Task: estimate the r2SCAN result for a neutral Te vacancy (next to 1 Cd and 3 Zn) in CdZn2STe2 (space group Cm) (36-atom cell).
Answer: calculated widest gap near the Fermi level 1.499 eV and calculated gap between filled and empty levels 1.499 eV

Task: estimate the PBE result for LuGa3O6 (space group #8).
Answer: lattice constant a 12.83 Å, lattice constant b 3.207 Å, lattice constant c 6.027 Å, density 6.594 g/cm³, mean distance to the nearest neighbour 1.910 Å and β of the conventional cell 102.8 °

Q: What does r2SCAN give for FeNiB2 (space group #11)?
A: The density of states within about 0.2 eV of the Fermi level is 0.332 states/eV per atom.

Q: What does PBE give for SrZn2Si2 (space group Imm2)?
A: The lowest optical phonon at the zone centre (negative if imaginary) is 54.70 cm⁻¹.

Q: What does PBE give for Pb4TeS3 (space group Pm-3m) (remark: doubtful: the cell and its end members may not have kept one structure)?
A: The energy of mixing from PbS and PbTe in the Fm-3m structure is 71.23 meV/atom.

Q: What does PBEsol give for La2AgCuSe4 (space group Pma2)?
A: The volume is 23.4 Å³ per atom.

Task: estimate the r2SCAN result for a neutral silicon-on-nickel antisite in HfCoNiSi2 (space group #119) (25-atom cell, from the pure elements) (remark: doubtful: it includes the strain energy of another functional's geometry).
Answer: formation energy 1.73 eV

Task: estimate the MACE-MPA-0 (machine-learned potential) result for HfWCo (space group #69) (remark: without LO-TO splitting).
Answer: highest zone-center phonon 207 cm⁻¹

Task: estimate the LDA result for a 2D form of NbSe2 (under -0.75% of biaxial strain in its plane).
Answer: work function 5.74 eV

Task: estimate the PET-MAD-S 1.6 (machine-learned potential) result for the (001) face of rock-salt PbS (5.9 Å film).
Answer: surface energy 0.13 J/m²

Task: estimate the PBE result for the (100) face of ZnSnO3 (space group #12) (18.9 Å film).
Answer: surface energy 0.60 J/m²

Q: What does PBE give for the (010) face of ScMnNi2P2 (space group #26) (6.9 Å film) (remark: doubtful: it includes the strain energy of another functional's geometry)?
A: The surface energy is 1.78 J/m².